r2SCAN+rVV10 run on Ni6As2P (space group P-6), (0001) in-plane biaxial strain of +2.25% finished: theoretical electronic band gap = 0.00 eV
RPBE run on VTaO5 (space group I4mm) finished: theoretical electronic band gap = 0.21 eV
PBE+D3(BJ) run on SnMoS4 (space group P-6m2) (remark: doubtful: the gap is so narrow that the bands may be crossed or inverted) finished: theoretical electronic band gap = 0.11 eV
GW (G₀W₀@PBEsol) run on RbSbF6 (space group R-3), (10-10) in-plane biaxial strain of +2.4% finished: theoretical electronic band gap = 9.49 eV
optB88-vdW run on Ga4Sb3P (space group P-43m), (001) in-plane biaxial strain of +0.5% finished: theoretical electronic band gap = 0.00 eV
HSE06@PBE run on ZnO (space group P42/mnm), external pressure of 4.5 GPa finished: theoretical electronic band gap = 2.67 eV [experiment: ZnO (P63mc) at ambient pressure: band gap = 3.2 eV (bulk)]
PBE+D3(BJ) run on Mo2WS6 (space group P3m1), uniaxially strained by +2% along [11-20] finished: theoretical electronic band gap = 0.78 eV
GGA-PBEsol run on VTa3O10 (space group Pm) finished: theoretical electronic band gap = 1.42 eV
HSE06 run on diamond (C) finished: theoretical electronic band gap = 5.28 eV [experiment: band gap = 5.4 eV (diamond, 300 K)]
HSE06 run on GaLiC (space group F-43m) finished: theoretical electronic band gap = 1.67 eV
GW (G₀W₀@LDA) run on Rb2BrCl (space group P4/mmm), fixed Cs2BrCl cell finished: theoretical electronic band gap = 6.46 eV
HSE06 run on ScInAlN3 (space group I4mm), +1.5% biaxial strain in the (001) plane finished: theoretical electronic band gap = 2.08 eV
optB88-vdW run on GaBP2 (space group P-3m1) finished: theoretical electronic band gap = 0.00 eV
GGA-PBE run on TaLuP2Cl2 (space group R-3m) finished: theoretical electronic band gap = 0.00 eV
r2SCAN+rVV10 run on Hf3ZrO8 (space group Cmmm) finished: theoretical electronic band gap = 4.34 eV
r2SCAN+D3(BJ) run on CdHgS2 (space group P3m1) finished: theoretical electronic band gap = 0.58 eV
AM05 run on Sn2ScTaBe2 (space group P-3m1), external pressure of 4 GPa finished: theoretical electronic band gap = 0.00 eV
B3LYP run on ScInN2 (space group P3m1), +1.5% biaxial strain in the (0001) plane finished: theoretical electronic band gap = 2.84 eV
GGA-PBE run on Nb4C2PS (space group P-6m2), biaxially strained by +2.4% in the (0001) plane, cell otherwise fixed finished: theoretical electronic band gap = 0.00 eV
GGA-PBE run on cubic TiSrO3 (space group Pm-3m) finished: theoretical electronic band gap = 1.79 eV [experiment: band gap = 3.25 eV (perovskite, indirect)]
B3LYP run on AlB3N4 (space group Pmm2) finished: theoretical electronic band gap = 4.55 eV
PBE0@PBE run on cubic GaN finished: theoretical electronic band gap = 3.39 eV [experiment: band gap = 3.23 eV (zincblende, direct, modulated photoreflectance)]
GW (G₀W₀@PBE) run on MgZnO2 (space group P3m1), at 5 GPa finished: theoretical electronic band gap = 3.59 eV [experiment: Mg0.5Zn0.5O (alloy): band gap = 4.5 eV (film)]
GGA-PBE run on TiS (space group P63/mmc) finished: theoretical electronic band gap = 0.00 eV
r²SCAN run on Ga5InN6 (space group Cm), (001) in-plane biaxial strain of -1.5% finished: theoretical electronic band gap = 1.72 eV
HSE06@PBE run on Mo2SeS3, isolated sheet, uniaxial Δa/a0 = +2.4% at fixed transverse dimensions, with a the shortest lattice vector finished: theoretical electronic band gap = 2.15 eV
PBE+D3(BJ) run on Ge (space group Ia-3), at 8 GPa finished: theoretical electronic band gap = 0.00 eV
GLLB-SC run on InCu2ScO4 (space group C2/m), (001) in-plane biaxial strain of -2% finished: theoretical electronic band gap = 2.81 eV
GGA-PBEsol run on TaZrMoS6, isolated sheet, fixed MoZrTaSe6 cell finished: theoretical electronic band gap = 0.00 eV
HSE06 run on ZnMn2CdSe4 (space group Pm) (remark: not the ground state) finished: theoretical electronic band gap = 1.52 eV
HSE06@PBE run on Na2Bi2S3Se (space group Imm2), -3.6% uniaxial strain along [010], other dimensions held finished: theoretical electronic band gap = 0.86 eV
GGA-PBEsol run on Co3Ti3Ge2Si (space group P-62m), (0001) in-plane biaxial strain of +0.5% finished: theoretical electronic band gap = 0.00 eV